Calculated properties

the reaction Ir(CH2CHCH2)(CO)* → Ir(CO)* + CH2CHCH2* on Ir(100) | harmonic transition-state theory on r²SCAN+rVV10//rev-vdW-DF2 (remark: the same calculation in rev-vdW-DF2 missed its lab check on barriers) | lg(k$_{fwd}$/s⁻¹) at 200 °C: 9.2 | lg(k$_{fwd}$/s⁻¹) at 300 °C: 9.9 | lg(k$_{fwd}$/s⁻¹) at 400 °C: 10.4 | base-10 logarithm of the per-site reverse rate constant in s⁻¹ at 300 °C and unit coverages: 9.9
bare Cu(111), Si atom (in SiH2; bonded to 2 H, and to 3 Cu of the surface) of the adsorbed product of the step SiH3* → SiH2* + H* (earlier: SiH4 dissociates at its bond to H), coverage 1.14 per nm² | RPBE ΔSCF on r²SCAN+rVV10 geometries (remark: its lab check passed, but had no case like this; the product may have lower forms) | Si 2p3/2 binding energy (referenced to the Fermi level, calibrated to one measured line): 99.25 eV
the gas-phase ligand exchange MoO2I2 + TiCl4 → MoO2ClI + TiCl3I | transition-state theory with Eckart tunneling on PW6B95-D3(BJ)//ωB97X-D3(BJ) (remark: not checked against measurements) | log10 k at 100 °C (high-pressure limit, k in cm³ molecule⁻¹ s⁻¹): -18.4 | log10 k at 200 °C (high-pressure limit, k in cm³ molecule⁻¹ s⁻¹): -17.8 | log10 k at 300 °C (high-pressure limit, k in cm³ molecule⁻¹ s⁻¹): -17.4 | log10 k at 400 °C (high-pressure limit, k in cm³ molecule⁻¹ s⁻¹): -17.1
gas-phase conversion of the N,N'-dimethylacetamidinate complex Rh(Me-amd)(CO) to RhH(Me-amd)(CH$_{3}$)(CO) by oxidative addition of CH$_{4}$, Me-amd: N,N'-dimethylacetamidinate | transition-state theory with Eckart tunneling on ωB97M-V//ωB97X-D3(BJ) (remark: this method missed its lab check on rates; overstated, as the saddle lies below the reactants; may be far slower at low pressure) | log10 k at 100 °C (high-pressure limit, k in cm³ molecule⁻¹ s⁻¹): -12.3 | log10 k at 200 °C (high-pressure limit, k in cm³ molecule⁻¹ s⁻¹): -12.5 | log10 k at 300 °C (high-pressure limit, k in cm³ molecule⁻¹ s⁻¹): -12.5 | log10 k at 400 °C (high-pressure limit, k in cm³ molecule⁻¹ s⁻¹): -12.5